First-principles data

| Formula | System | Functional | Remark | Nearest-neighbor Co-Ni distance (shortest) [Å] | Nearest-neighbor Co-Al distance (shortest) [Å] | Bader-analysis charge state of the cobalt solute (negative = electrons gained) [e] | Normal expansion relative to the clean grain boundary [Å] | Moment on the Co solute atom [Bohr magnetons] |
|---|---|---|---|---|---|---|---|---|
| Co substituting for Al at the Σ9 (221)[1-10] symmetric tilt grain boundary in CsCl-type NiAl | 4.06 solute atoms per nm² | r2SCAN | a lower structure may exist | 2.30 | 2.47 | -0.20 | -0.12 | 1.87 |